First-principles data

| Crystal | Space group | Case | Theory | Result |
|---|---|---|---|---|
| LiCaSb | Pnma | - | the Wannier-Mott model (on r²SCAN's masses and permittivity) | effective Bohr radius of the Mott-Wannier exciton 30.5 Å; exciton binding energy Eb (Wannier–Mott model) 0.026 eV |
| Sn2Ti3C2 | P-3m1 | - | r2SCAN | net magnetic moment μ 0.0 μB per atom |
| BiMgO4B | Pnma | - | r²SCAN+rVV10 | net magnetic moment μ 0.0 μB per atom |
| InAuCa | F-43m | wavelength: 633, thickness: 10 | PBE, from the optical spectrum | Drude plasma frequency 4.90 eV |
| AuCa3Na2Sb3 | Imm2 | - | HSE06 | ΔHf -0.8 eV/atom |
| Mo3TaTiS10 | Cm | - | r2SCAN | theoretical density 4.81 g/cm^3; energy above the convex hull of competing phases 70 meV atom⁻¹; cohesive energy 5.00 eV/atom; density of states at the Fermi level 0.24 per eV per atom |
| BiLiRb2F6 | P4/mmm | - | HSE06 | volume per atom 17 Å^3/atom |
| RhLi3 | P6/mmm | - | r²SCAN+D4 | ρ × λ (worst-case axis) 21.6 10⁻¹⁶ Ω m²; ωp,max/ωp,mid 1.8 |
| PaRu2P2 | P-3m1 | - | PBEsol | direction-averaged CLTE (PBEsol, full QHA, T = 300 K) 5.2 ×10⁻⁶ K⁻¹; fraction of the positive thermal expansion canceled by negative-Grüneisen modes at room temperature (PBEsol) 6 %; PBEsol magnitude of the mean linear thermal expansivity at room temperature 5.0 ×10⁻⁶ K⁻¹ |
| PtPdLi2 | R-3m | - | optB86b-vdW | theoretical density 9.55 g/cm^3; energy above the convex hull of competing phases 6 meV atom⁻¹; density of states at the Fermi level 0.32 per eV per atom |
| KLi3Se2 | C2/m | - | HSE06 | calculated band gap Eg 3.5 eV |
| WS4 | Pmmm | - | r²SCAN+rVV10 | volume per atom 30 Å^3/atom |